Calculations on interstitial Cr (Crᵢ) in tetragonal GaAlSb₂ [P4̄m2, No. 115] (ordered alloy, elemental reference states for all atomic chemical potentials) with rev-vdW-DF2 with HSE06 band edges (remark: a lower state may be missing; not checked against measurements) yield a defect formation energy at mid-gap of 2.05 eV and a most stable charge state with the Fermi level at midgap of 1 e.
Calculations on a substitutional Cd impurity at the Hf site (CdHf) in HfZrO₄ (hafnium zirconate) [P2₁, No. 4] (ordered alloy, elemental reference states for all atomic chemical potentials) with DFT-HSE06 (remark: a hybrid suits this metal reservoir poorly; not checked against measurements) yield a defect formation energy at mid-gap of 7.85 eV, a most stable charge state with the Fermi level at midgap of -2 e, a defect formation energy of the 0 charge state for E_F at the valence band edge of 11.21 eV and a defect formation energy of the -2 charge state for E_F at the valence band edge of 13.58 eV.
With rev-vdW-DF2 with HSE06 band edges, we obtain for Rh on In's site in In3AlAs4 [P-43m] (an ordered alloy, with the pure elements as reservoirs) (remark: not checked against measurements) a defect formation energy at mid-gap of 1.51 eV and a most stable charge state with the Fermi level at midgap of 1 e.
Calculations on a substitutional Hf impurity at the Al site (HfAl) in cubic Al₄Sb₃As [P4̄3m, No. 215] (ordered alloy, elemental reference states for all atomic chemical potentials) with rev-vdW-DF2 with HSE06 band edges (remark: not checked against measurements) yield a defect formation energy at mid-gap of 1.30 eV and a most stable charge state with the Fermi level at midgap of 1 e.
Calculations on a substitutional Ta impurity at the Mg site (TaMg) in tetragonal MgZnSe₂ [P4̄m2, No. 115] (ordered alloy, elemental reference states for all atomic chemical potentials) with r2SCAN+rVV10 with HSE06 band edges (remark: not checked against measurements) yield a defect formation energy at mid-gap of 3.38 eV and a most stable charge state with the Fermi level at midgap of 1 e.
With rev-vdW-DF2 with HSE06 band edges, we obtain for a substitutional Sr impurity at the In site (SrIn) in InSb (indium(III) antimonide) (atoms exchanged with reservoirs of the pure elements) (remark: an unsure finite-size correction; not checked against measurements) a defect formation energy at mid-gap of -0.20 eV and a most stable charge state with the Fermi level at midgap of -1 e.
Calculations on a substitutional B impurity at the Si site (BSi) in zircon-type ZrSiO₄ (atoms exchanged with reservoirs of the pure elements) with DFT-HSE06 (remark: not checked against measurements) yield a defect formation energy at mid-gap of 2.38 eV, a most stable charge state with the Fermi level at midgap of -1 e, a defect formation energy of the +2 charge state for E_F at the valence band edge of 3.10 eV, a defect formation energy of the +1 charge state for E_F at the valence band edge of 3.31 eV and a defect formation energy of the -1 charge state for E_F at the valence band edge of 5.61 eV.
With rev-vdW-DF2 with HSE06 band edges, we obtain for a substitutional Co impurity at the Zn site (CoZn) in cubic MgZn₃Se₄ [P4̄3m, No. 215] (ordered alloy, elemental reference states for all atomic chemical potentials) (remark: not checked against measurements) a defect formation energy at mid-gap of 1.73 eV and a most stable charge state with the Fermi level at midgap of 0.00 e.